Calculated properties

[HSE06] Pt3 S4 Se1 Te1, neutral Se-on-S antisite (SeS) (site 2 of 2) in a sheet, 36-atom simulation cell (remark: doubtful): electron affinity = 3.71 eV
[rVV10] beta-copper monoiodide [P-3m1], isolated sheet, N = 2 layers: electron affinity = 3.31 eV; vs experiment: CuI (F-43m): electron affinity 3 eV
[HSE06+D3] ZrS2 (zirconium disulphide) [R-3m], isolated sheet, 1 ML: electron affinity = 5.06 eV
[optB88-vdW] Cl2 H1 La1 [R3m], isolated sheet, N = 2 layers: electron affinity = 3.62 eV
[PBEsol] Pt2 Se3 Ta1 Te3(010) [Cm], 7.7 Å thick: electron affinity = 4.84 eV
[vdW-DF2] VTe2 (vanadium(IV) telluride) [R3m], isolated sheet, 1 ML: electron affinity = 5.11 eV
[PBEsol] ordered In0.2Ga0.2Al0.6As(010) [Cm], 8.1 Å thick: electron affinity = 4.17 eV
[HISS] Pb7 S5 Se2(100) [P-1], 8.2 Å thick: electron affinity = 3.42 eV
[vdW-DF3-opt2] Hf2 S5 Se1 Sn1, isolated sheet: electron affinity = 5.70 eV
[HLE16] Ca1 F1 H1 O1(100) [Pmn21], 5.3 Å thick: electron affinity = 1.50 eV
[LDA] Cd1 Cs1 F5 K2(100) [Immm], 8.7 Å thick: electron affinity = 2.01 eV
[HSE06] As1 Rh1 S1(010) [Pca21], 5.8 Å thick: electron affinity = 4.45 eV
[r2SCAN] Al1 Au1 S2(101) [P42/m], 4.2 Å thick: electron affinity = 3.92 eV
[vdW-DF3-opt2] ordered W0.5Mo0.5SSe [Pmc21], isolated sheet, N = 2 layers: electron affinity = 4.27 eV
[r2SCAN] ordered Sc0.5In0.5N(010) [Pmc21], 12.2 Å thick: electron affinity = 3.84 eV
[r2SCAN+D3(BJ)-ATM] CaBi2O4 [C2/m], (110) surface, 13.3 Å film: electron affinity = 3.43 eV
[vdW-DF3-opt2] Ba1 P2 Sr1 Zn1(110) [Cmc21], 8.2 Å thick: electron affinity = 2.21 eV
[HSE06] Mo3 S5 Te1, substitutional I impurity at the S site (IS) (site 3 of 5) in a sheet, site fraction 1/15 (remark: doubtful): electron affinity = 3.80 eV
[r2SCAN] ordered Mg0.25Cd0.25Zn0.5O(100) [I-4m2], 6.6 Å thick: electron affinity = 3.55 eV
[rev-vdW-DF2] Cl6 Pb2 Pd1(001) [P21/c], 16.1 Å thick: electron affinity = 4.84 eV
[PBEsol] Cs1 Mg1 Na1 O2(001) [C2/c], 9.7 Å thick: electron affinity = 1.58 eV
[PBEsol] Ag2 Se3 Sn1(010) [Cmc21], 7.3 Å thick: electron affinity = 4.68 eV
[r2SCAN+rVV10] As1 Ca2 H1(001) [P4/nmm], 8.1 Å thick: electron affinity = 1.42 eV
[PBEsol] RaO [Fm-3m], (110) surface, 16.0 Å film: electron affinity = 1.24 eV
[r2SCAN+rVV10] KHS (potassium sulfhydrate) [R3m], (11-20) slab, 4.9 Å thick: electron affinity = 1.49 eV
[LDA] As1 S1 Sc1(100) [P4/nmm], 7.3 Å thick: electron affinity = 4.68 eV
[HSE06] Br6 Cs2 Ir1 Li1(11-20) [P-3m1], 14.9 Å thick: electron affinity = 3.12 eV
[PBEsol] ScPS4, Ti substituting for Sc in a sheet, 1 in 6: electron affinity = 4.63 eV
[r2SCAN+D3(BJ)] Ba1 Cl4 Pd1(010) [Pbcn], 6.2 Å thick: electron affinity = 4.22 eV
[HLE16] La1 Ni1 S3 Sc1(010) [P21/m], 9.3 Å thick: electron affinity = 5.32 eV
[PBEsol] K1 P1 Zn1, (11-20) surface slab, thickness: approx. 10 Å, indexing: ordered cell, substitution: Cs for outermost K: electron affinity = 2.00 eV
[mTASK] Al2 Ca1 Te4(100) [I422], 8.0 Å thick: electron affinity = 2.51 eV